Computed values

Fe7Pd [I4/mmm] (on the lattice of Fe7Ni) was studied in HSE12s, where its theoretical E_gap equals 0.0 eV.